According to r2SCAN molecular dynamics, the recoil ejection of Ru from the surface of bare Ru(10-10) (kick 25° from the outward normal at a random open azimuth to the Ru atom, which has 8 Ru-Ru bonds to the surface and is outermost, 0.92 nm² cell at 0 K, one trajectory after a recoil of 11.24 eV) has a kinetic energy of Ru along the surface normal at t = 128.13 fs of 1.31 eV, a kinetic energy of Ru along the surface normal at t = 162.59 fs of 0.91 eV and a kinetic energy of Ru along the surface normal at t = 201.72 fs of 0.69 eV.